{"formula": "tetragonal NaHgSbTe4", "sg": "I-4, No. 82", "xc": "WC", "theoretical smallest direct gap [eV]": 0.771}